Calculated properties

* Si2N2O [Cmc21], vacancy of Si, charge -3, spin 1/2, about C1 symmetry, nucleus: N with 2 Si at 1.65 to 1.67 Å, with the most spin: PBEsol on HSE06 geometries ¹⁴N isotropic hyperfine coupling constant 27.5 MHz, dipolar hyperfine coupling T of ¹⁴N (A∥ = A_iso + 2T) 26.7 MHz, CQ(¹⁴N) 3.44 MHz, atomic spin population (Voronoi partitioning) 0.558 electrons
* SiBr3 + SiBrCl3 abstraction channel of the gas-phase SiBr4 + SiCl3 reaction: ωB97X-D3(BJ) bond length r(Si–Br) (reactant 1, reacting bond) 2.18 Å, Mayer bond order of the first reactant's reacting silicon–bromine bond 1.26, Hirshfeld atomic charge on silicon in reactant 1 0.25 e
* homogeneous gas reaction in which RuCl4 oxidatively adds NH3 to afford RuH(NH2)Cl4: r2SCAN-D4 on a saddle from the learned potential OrbMol-v2 (remark: not checked against measurements; DFT didn't confirm this saddle; a ground state's spin is unsure) transition-state electronic energy relative to the separated reactants (triplet path) 172.8 kJ/mol
* bare Rh(111), reaction Hf(NMe2)4 → Hf(NMe2)3* + NMe2* (dissociative adsorption), 0.99 nm² cell: RPBE//r2SCAN+rVV10 (remark: r2SCAN+rVV10 missed its lab check on barriers; a higher saddle may lie on the way; crowded by its periodic images; its electronic state is in doubt; r2SCAN+rVV10's magnetism here may be an artefact) Ea from the adsorbed state 0.79 eV, transition-state energy relative to the separated reactants 1.12 eV, activation energy of the reverse reaction 0.09 eV, overall kinetic barrier (largest cumulative energy climb between any state and a later one) 1.12 eV
* amorphous 2:1:1 indium-gallium-zinc oxide, O atom (bonded to 4 In; 3.86 Å from the defect) at an O vacancy holding two H (charge +2; as one H on metal and a hydroxyl; the missing O was bonded to 1 In, 1 Ga and 1 Zn; nearest metals Ga at 1.8 Å, Zn at 2.1 Å, In at 2.1 Å, Ga at 3.0 Å and Zn at 3.6 Å): DFT-r2SCAN (remark: not checked against measurements; a learned potential made the glass; includes a lasting rearrangement of the glass; without the cell's charged background, about 0.2 eV higher per unit of positive charge; with the core hole its sign may differ) initial-state O 1s core-level shift (CLS) from the mean O binding energy in the defect-free film 0.68 eV, initial-state chemical shift of the O 1s XPS binding energy from the same atom's defect-free value 0.53 eV
* CsCl-type ZnRh, r2SCAN structure: DFT-HSE06 average Fermi velocity 9.63 ×10⁵ m/s
* ferroelectric orthorhombic hafnium oxide, V_Hf-H_i, charge -3, C1 symmetry, atom: the defect's H, with 1 O as neighbours: DFT-r2SCAN Einstein frequency along the stiffest axis (all other atoms fixed) 3596 cm-1, Einstein wavenumber along the intermediate principal axis (all other atoms fixed) 807 cm-1, lowest vibrational wavenumber from the single-atom partial Hessian (all other atoms frozen) 446 cm-1
* FE Hf0.5Zr0.5O2(001) (Pca2_1) between Si-terminated MoSi2(001) plates with no voltage across them, 8 cation planes thick, ordered alloy, tetragonal MoSi2 strained to fit the film, abrupt single-domain model, polarization counted from cubic fluorite: LDA on r2SCAN+rVV10 geometries (remark: not checked against measurements) Ez in the film (+z along the out-of-plane polarization) 3.5 MV/cm
* reaction Mo((CH3)3CN)2(N(CH3)2)2* → Mo((CH3)3CN)2(CH3NCH2)(N(CH3)2)* + H* on Mo(110) precovered with 1.7 N(CH3)2 per nm², 1.75 nm² cell: harmonic transition-state theory on RPBE//rev-vdW-DF2 (remark: may be too fast, as any rise to the separated fragments isn't counted; the reactant is unbound in this method, so this means little) log10 of the forward rate coefficient in s⁻¹ at 200 °C 5.0, log10 of the forward rate coefficient in s⁻¹ at 300 °C 6.3, log10 of the forward rate coefficient in s⁻¹ at 400 °C 7.3
* isolated system of one neutral zinc atom and one neutral germanium atom, lowest electronic state found, classical scattering by the repulsive part of the potential, by centre-of-mass energy: scalar-relativistic Hartree-Fock (remark: not checked against measurements) diffusion cross-section Q⁽¹⁾ at E = 100 eV 3.66 Å², diffusion cross-section Q⁽¹⁾ at E = 300 eV 2.33 Å², diffusion cross-section Q⁽¹⁾ at E = 1000 eV 1.27 Å², diffusion cross-section Q⁽¹⁾ at E = 3000 eV 0.646 Å²
* otherwise pristine 2×1-reconstructed silicon (001) surface, band of the bend of SiH bonded to Ge and two Si (the higher in wavenumber of 2 such; one mode per cell) at the reacting site before the step H* + Cl* → HCl(g) (at the two atoms of one dimer (Si-H and Ge-Cl)), 2.4 nm² cell: r2SCAN+rVV10 (remark: not checked against measurements; this method's intensities are noisy on Si and Ge, and weak ones by twofold or more) IIR per cell (E ⊥ surface) 0.0 km/mol
* gallium nitride, point defect Pt_i, net spin 0 μB at charge +4 and 1 μB at charge +3: HISS (remark: one charge is never the lowest (negative U)) ΔQ (+4/+3) 2.33 amu^½ Å, ΔR_max between charge states +4 and +3 0.23 Å
* gaseous TeI, name: tellurium monoiodide: ωB97M-V//ωB97X-D3(BJ) cation relaxation energy (E_relaxed − E_neutral geometry) -0.02 eV, energy of the relaxed anion relative to the anion at the neutral geometry -0.11 eV
* isolated system of one neutral strontium atom and one neutral mercury atom, lowest electronic state found, classical scattering by the repulsive part of the potential, by centre-of-mass energy: scalar-relativistic Hartree-Fock (remark: not checked against measurements) diffusion cross-section Q⁽¹⁾ at E = 100 eV 5.50 Å², diffusion cross-section Q⁽¹⁾ at E = 300 eV 3.48 Å², diffusion cross-section Q⁽¹⁾ at E = 1000 eV 2.00 Å², diffusion cross-section Q⁽¹⁾ at E = 3000 eV 1.09 Å²
* gas-phase reaction BMe3(NH2Me) → BMe3 + MeNH2: a collision-limit estimate on ωB97M-V//PBE0-D3(BJ) (remark: not checked against measurements) upper-bound log10 k(p→∞) at 200 °C, with k in s⁻¹ 11.5, upper-bound log10 k(p→∞) at 300 °C, with k in s⁻¹ 12.8
* amorphous InGaZnO4 of low density (5.24 g/cm³), O atom (of a hydroxyl; neighbours Ga at 1.93 Å (which has 4 O), In at 2.36 Å (6 O), Zn at 2.44 Å (5 O); H at 0.967 Å; 0.97 Å from the defect) at interstitial H (charge +1; as a hydroxyl; nearest metals Ga at 2.5 Å, Zn at 2.7 Å, In at 2.9 Å, Ga at 3.0 Å and In at 3.0 Å): LAK on r2SCAN geometries (remark: such values missed their lab check; a learned potential made the glass) NQCC C_Q for ¹⁷O -7.08 MHz, asymmetry ηQ of the quadrupole coupling tensor 0.28
* amorphous 3:1:2 indium-gallium-zinc oxide, O atom (bonded to 3 In and 1 Ga; 2.73 Å from the defect) at interstitial H (charge -1; as H on metal; nearest metals In at 1.8 Å, Ga at 2.2 Å, Zn at 2.3 Å, In at 3.1 Å and In at 3.3 Å): DFT-r2SCAN (remark: such values missed their lab check; a learned potential made the glass; usually not the lowest form at this charge) NQCC C_Q for ¹⁷O -3.32 MHz, asymmetry ηQ of the quadrupole coupling tensor 0.59
* the gas-phase dissociative ionization e⁻ + TeMe(NHMe) → Te(NHMe) + CH3⁺ + 2 e⁻: PBE0-D3(BJ)//ωB97X-D3(BJ) (remark: not checked against measurements) thermochemical onset at 0 K 12.08 eV
* bare Cu(111), bis(ethylcyclopentadienyl)ruthenium adsorbed on a full inhibitor layer of pyrrole (bound by pyrrole → C4H4N* + ½ H2; 4.0 per nm²), less one molecule per cell,, 1.48 nm² cell: r2SCAN+rVV10 (remark: not checked against measurements) energy change on adsorption of the intact molecule (negative if bound) -1.11 eV
* Au on S's site in free-standing monolayer 2H-MoS2: dielectric-dependent range-separated hybrid r2SCAN ground-state charge for electron chemical potential at midgap 0.00 e, highest thermodynamically stable charge state 1 e, most negative thermodynamically stable charge -1 e
* 2-atom Mo cluster on β-Si3N4(0001) with 6.0 Si-H and 6.0 NH per nm², lowest form found, including any reaction with the surface: HSE06+D3(BJ)//r2SCAN+rVV10 (remark: the same calculation in r2SCAN+rVV10 missed its lab check; it reacts with the surface, and a lower structure may well be missing) energy gain per atom on clustering of isolated adatoms (positive if clustering is favourable) 1.65 eV, cohesive energy per atom of the adsorbed cluster, including its bonding to the surface, vs. free atoms (positive = bound) 2.75 eV
* CH3CH(CH)NC(CH3)O adsorbed on Co(0001): rev-vdW-DF2 net QTAIM charge on the adsorbate -0.97 e, ΔWF on adsorption, 0.85 nm² per adsorbate -1.14 eV, highest adsorbate normal-mode frequency (harmonic approximation) 3067 cm-1
* vapor-phase ligand metathesis of TiBr4 with Al(C2H5)3 giving Ti(C2H5)Br3 and Al(C2H5)2Br: transition-state theory with Eckart tunneling on ωB97M-V//ωB97X-D3(BJ) (remark: not checked against measurements; overstated, as the saddle lies below the reactants) decadic logarithm of the reaction rate constant in cm³ per molecule per second at 100 °C in the high-pressure limit -14.0, decadic logarithm of the reaction rate constant in cm³ per molecule per second at 200 °C in the high-pressure limit -14.4, decadic logarithm of the reaction rate constant in cm³ per molecule per second at 300 °C in the high-pressure limit -14.6, decadic logarithm of the reaction rate constant in cm³ per molecule per second at 400 °C in the high-pressure limit -14.7
* Cu2SnTe3 (copper tin telluride) [Imm2, orthorhombic], r2SCAN structure, axes a < c < b: DFT-r2SCAN (remark: without dispersion, so weakly bound layers or chains may lie too far apart; its Fermi surface is small, so slight doping could change this greatly; it has a gap, or nearly one, in some functional, so may be no metal) (ρ₀λ)_a, constant mean free path 174 ×10⁻¹⁶ Ω m², (ρ₀λ)_b, constant mean free path 408 ×10⁻¹⁶ Ω m², c-axis ρ₀λ figure of merit in the constant-mean-free-path approximation 246 ×10⁻¹⁶ Ω m², constant-mean-free-path ρλ (harmonic mean over the three principal axes) 244 ×10⁻¹⁶ Ω m²